{"formula": "Mn1 Ru1 Te4", "sg": "P2/m, No. 10", "xc": "rVV10", "DOS near E_F (about ±0.2 eV) [states/eV per atom]": 0.666, "spin polarisation of the electronic states near the Fermi level [%]": -9.27, "Voigt–Reuss–Hill shear modulus [GPa]": 17.95, "Hill-averaged Young's modulus [GPa]": 47.40, "maximum local spin moment [μB]": 3.088, "ν_H": 0.320}
{"formula": "Zn2CdHgS3Se", "sg": "Amm2", "case": "+0.75% biaxial strain in the (100) plane", "xc": "PET-OMat-S (machine-learned potential)", "E(ε) − E(0) [meV per atom]": 0.902, "average in-plane stress (tensile positive) [GPa]": 0.776}
{"formula": "B1 C1 Ti2", "sg": "Amm2, No. 38", "xc": "HSE", "K_0 [GPa]": 259}
{"formula": "Cd1 Cl6 Nb2", "sg": "C2/m, No. 12", "xc": "r2SCAN+D3(BJ)", "cell parameter a [Å]": 14.02, "b lattice parameter [Å]": 3.394, "unit-cell parameter c [Å]": 8.554, "volumetric mass density [g/cm^3]": 4.360, "average nearest-neighbour interatomic distance [Å]": 2.536, "conventional unit cell angle β [°]": 107.0}
{"formula": "lanthanum yttriate", "sg": "C2/m, No. 12", "xc": "optB88-vdW", "cell volume per atom [Å³ per atom]": 15.1}
{"formula": "Al2 S1 Se2", "sg": "Imm2, No. 44", "case": "in the Ga2SSe2 lattice", "xc": "HSE", "calculated band-gap energy [eV]": 3.29}
{"formula": "BiTe", "sg": "Fm-3m", "xc": "BEEF-vdW", "DOS near E_F (about ±0.2 eV) [states/eV per atom]": 0.871, "mean magnitude of the group velocity on the Fermi surface [10⁵ m/s]": 10.86}
{"formula": "Ir1 Na1 Se2", "sg": "R3m, No. 160", "xc": "HLE17", "electron effective mass [m0]": 0.36}
{"formula": "Ag1 Ni2 Sn2", "sg": "P3m1, No. 156", "xc": "LAK", "DOS near E_F (about ±0.2 eV) [states/eV per atom]": 0.318}
{"formula": "Eu3 In1 O1", "sg": "Pm-3m, No. 221", "xc": "HSE", "DOS near E_F (about ±0.2 eV) [states/eV per atom]": 0.443, "spin polarisation of the electronic states near the Fermi level [%]": -79.40, "maximum local spin moment [μB]": 6.907}
{"formula": "BaCaNi2Si2", "sg": "P4mm", "xc": "MACE-MPA-0 (machine-learned potential)", "cell volume per atom [Å³ per atom]": 22.9}
{"formula": "Zn2Ga3ScO8", "sg": "R-3m", "xc": "r²SCAN", "E_form [eV per atom]": -2.28}